Au + Bi system (two neutral atoms in free space), lowest state found, referenced to the free atoms by scalar-relativistic MP2 (remark: not checked against measurements; lacks spin-orbit coupling, which matters here) => pair potential V(r) at r = 2 Å 2.030 eV, pair potential V(r) at r = 2.2 Å -1.031 eV, pair potential V(r) at r = 2.4 Å -2.032 eV
ruthenium monoaluminide in Pm-3m, no. 221, Mo randomly substituted for Al, 2.8 defects per 100 lattice sites, i.e. 6% of the Al sublattice by PBEsol => typical Mo–Mo nearest-neighbor distance 4.73 Å, typical nearest-neighbor distance from Mo to Al 2.96 Å, typical nearest-neighbor distance from Mo to Ru 2.56 Å, typical Al–Al nearest-neighbor distance 2.96 Å, typical nearest-neighbor distance from Al to Ru 2.57 Å, typical Ru–Ru nearest-neighbor distance 2.97 Å
CCHC(C)CHCHCC(a) → CCHCHC(C)CHC(a) + C(a) on the ruthenium (0001) surface by r²SCAN+rVV10//rev-vdW-DF2 (remark: not checked against measurements) => ΔE of reaction with adsorbates at infinite separation -0.67 eV
otherwise hydrogen-terminated Si(111) surface, reaction SnH4(g) → SnH3* + H* (dissociative adsorption) at two neighbouring top atoms (bare Si and bare Si), surface supercell of 1.15 nm² by rev-vdW-DF2//r²SCAN+rVV10 (remark: not checked against measurements) => reaction energy relative to the separated reactants -2.81 eV
perovskite CaTiO3 with 2 Sn for Ti in 8 formula units, one quasi-random cell, stress-free by HSE06 on r²SCAN+rVV10 geometries (remark: not checked against measurements) => energy with respect to 0.75 CaTiO3 + 0.25 CaSnO3 in their perovskite phases 33.1 meV per formula unit
displacement of one H2O from [Fe(H2O)6]²⁺(aq) by C2H2N3⁻(aq) to form [Fe(C2H2N3)(H2O)5]⁺(aq), ligand, in any protonation state: 1,2,4-triazole by r²SCAN-D4/SMD//B3LYP-D4 with 12 explicit outer waters (remark: the same calculation in ωB97M-V/SMD missed its lab check; the method's mean absolute error on like measurements is 1.9 log units) => log K for binding at 25 °C 5.3
rutile TiO2 with 1 Al for Ti and 1 Ta for Ti in 8 formula units, lowest arrangement found, (110) film at +2% biaxial strain, space group P1, the ideal rutile cell's axes a ≤ b by LDA (remark: not checked against measurements; for one orientation of the dopants) => cell parameter a 4.576 Å, b-axis length 4.578 Å, lattice parameter c 2.987 Å, cell volume per formula unit 31.27 Å3, largest absolute difference between a cell angle and 90° 2.0 deg
amorphous Al3O3N, one Ar atom, at one cell's bottleneck, in a ring of 5 Al, 1 N and 4 O atoms, centred 0.71 Å from the nearest atom of the undisturbed glass, closest contact Ar to Al 2.36 Å by rev-vdW-DF2 on r²SCAN+rVV10 geometries (remark: not checked against measurements; a learned potential made the glass; bonds of the glass change; one of the path's saddles is unconfirmed, so the barrier may be too low) => percolation barrier for permeation through the glass, measured from the free gas 5.48 eV, diffusion barrier (highest point on the lowest-barrier path through the glass, relative to the lowest-energy site) 3.41 eV
rutile germanium oxide in P42/mnm, no. 136, Mo_Ge center, charge-state-specific ground-state geometry by r2SCAN (remark: not checked against measurements) => relaxation volume for q = +1, EF at the VBM 5.5 Å3, relaxation volume at charge +1, Fermi level at the bottom of the conduction band 13.8 Å3
thermal ALD of TaN on N-terminated ε-TaN(10-11) from TaCl5, then (CH3)2NNH2, doses: 10 Pa for 2 s then 100 Pa for 10 s, with 5 s purges by a mean-field microkinetic model on RPBE//rev-vdW-DF2 (worse than guessing on published processes) (remark: this model missed its lab check; the model lacks some of a nitride's states, so a lack of growth may be false; saturation is unsure, as dense layers rebuild the surface; etching; that may be false, as this functional puts deposition too far uphill; etching may be this functional's error) => net N GPC at 400 °C -0.62 atoms/nm², net Ta GPC at 400 °C -0.62 atoms/nm²
a-In–Ga–Zn–O with cation ratio In:Ga:Zn = 1:1:4, O atom (of a hydroxyl; neighbours Ga at 1.90 Å (which has 4 O), Zn at 2.04 Å (4 O); H at 0.981 Å; 0.98 Å from the defect) at interstitial H (charge +1; as a hydroxyl; nearest metals Ga at 2.4 Å, Zn at 2.6 Å, In at 2.6 Å, Ga at 3.1 Å and Ga at 3.5 Å), broadened by 1 eV, energy scale aligned to the experimental peak of ZnO by r²SCAN with a full core hole (remark: such values missed their lab check; a learned potential made the glass) => oxygen K-edge XAS onset (0.25 Mb cross-section threshold) 533.83 eV, intensity-weighted mean energy of the O K-edge absorption (528–548 eV) 539.29 eV, energy position E_max of the only O K-edge XAS maximum 538.4 eV
SiH(CH3)3* dissociation into SiH(CH3)2* and CH3* on Co(0001) by RPBE//rev-vdW-DF2 (remark: it probably has a faster way to split; the reactant is unbound in this method, so this means little) => forward barrier Ea,fwd, referenced to the adsorbed reactant 2.08 eV
gaseous GaClI2, name: chlorodiiodogallium by PBE0-D3(BJ)//ωB97X-D3(BJ) (remark: not checked against measurements; probably a little low, as the bonds to iodine come out too short) => EA (vertical) 0.88 eV, vertical photodetachment energy of the anion 3.04 eV
hcp Pb in P63/mmc, averaged over orientations, single crystal with fully diffuse surfaces by RPBE + a Boltzmann size-effect model (remark: not checked against measurements; the phonons aren't converged; the lattice has imaginary phonons at 295 K in one or more functionals) => ρ(295 K) of a square wire, w = h = 5 nm 42.7 micro-ohm cm, ρ(295 K) of a square wire, w = h = 10 nm 33.1 micro-ohm cm, ρ(295 K) of a square wire, w = h = 20 nm 28.4 micro-ohm cm, ρ(295 K) of a square wire, w = h = 50 nm 25.8 micro-ohm cm
AlEt3 adsorbed on hydroxylated hexagonal La2O3(0001), with 10.0 OH per nm², intact molecule, surface coverage 0.83 nm^-2 by rev-vdW-DF2//r²SCAN+rVV10 (remark: not checked against measurements; one of several forms of this termination; counts from the monomer, though the vapour can be largely dimers; the surface is metastable, as it has a lower form) => binding energy to the surface (negative if bound) -2.12 eV
the aqueous conversion of [Al(H3SiO4)(OH)(H2O)4]⁺ (octahedral, singlet, ligand bound by 1 O, protonated at O ×3) to [Al(H3SiO4)(OH)(H2O)3]⁺ (trigonal bipyramidal, singlet, ligand bound by 1 O, protonated at O ×3), balanced by liquid water; ligand, in any protonation state: silicate by LC-ωPBE-D3(BJ)/SMD//B3LYP-D4 with no outer waters (remark: not checked against measurements) => change in standard Gibbs free energy at 25 °C 1.2 kJ/mol
B-doped zinc-blende AlN (16.7% of cations replaced), no applied stress, one SQS realization with cell contents Al40B8N48 by r²SCAN+rVV10 => crystal volume per cation-sublattice site 19.14 Å3
hydroxylated wurtzite ZnO(0001) (5.6 bridging OH/nm²), band of the bend of OH bonded to Mo and Zn (the lower in wavenumber of 2 such; one mode per cell) at the reacting site after the step O-H* + MoO2Cl2 → O-MoO2Cl* + HCl, simulation cell of 1.1 nm² by PBEsol (remark: not checked against measurements; the slab has an unscreened polarization field; the product may have lower forms) => IR intensity per cell from the dynamic dipole normal to the surface 20 km/mol
bare (110)-oriented Mo, band of the in-plane vibration of H bonded to three Mo (the lower in wavenumber of 2 such; one mode per cell) at the reacting site before the step Br* + H* → HBr (earlier: HBr dissociates at a bond to H), simulation cell of 1.1 nm² by r²SCAN+rVV10 (remark: such values missed their lab check in r2SCAN+rVV10) => harmonic wavenumber 804 cm-1, harmonic freq. (deuterated, H → D) 569 cm-1
single water molecule incorporated molecularly or as two hydroxyl groups in amorphous indium gallium zinc oxide (In:Ga:Zn = 1:2:1), at a site beside a void where it rests at charge 0 as two hydroxyls, with O bonded to Zn at 2.02 Å, Ga at 2.05 Å, Ga at 2.05 Å, and O bonded to Zn at 2.03 Å, In at 2.12 Å, Fermi level at the conduction band minimum, against water vapour by HISS (remark: a learned potential made the glass; not checked against measurements, and a related check on crystals missed; without dispersion; one site in one model) => E^f (q = 0) -1.16 eV
first transition state in the aqueous cleavage of the Si-N bond of Si(NHSiH3)2F-NHSiH3 (a cluster model of silicon nitride) by F⁻ with NH4⁺, 3 further explicit waters, etchant at 1 mol/L, its parts already together, associative path; at this point: Si-F forms by ωB97M-V/SMD//B3LYP-D4 => Wiberg bond order (WBO) of the silicon–nitrogen bond to the leaving group 0.79, central Si atomic charge (IAO) 1.83 e, IAO atomic charge on the departing N atom -1.19 e, forming-bond Si–F Wiberg index 0.08
otherwise clean AlN(11-20), reaction NH2* → NH* + H* (decomposition of an adsorbed fragment; the group's H moves to a surface N atom that is three or more bonds from its site, and its N atom bonds to a surface Al atom that is two bonds from its site) at two bonded surface atoms (Al-NH2 and N-H), simulation cell of area 1.07 nm² by HSE06-D3(BJ)//r²SCAN+rVV10 (remark: r2SCAN+rVV10 missed its lab check on barriers) => activation energy 1.81 eV, activation energy of the backward reaction 0.20 eV
gas-phase reaction BH2N(CH3)2 → BH2N(CH2)(CH3) + H by PBE0-D3(BJ) (remark: not checked against measurements) => ΔH_298K of reaction 375.9 kJ/mol, molar reaction entropy at 298 K, 1 bar 127 J/(mol K)
formation of TiI3* and CH4* from Ti(CH3)I3* and H* on Al-terminated γ-TiAl(110) by optB88-vdW//rev-vdW-DF2 (remark: the same calculation in rev-vdW-DF2 missed its lab check) => activation barrier from reactants adsorbed at infinite separation 1.56 eV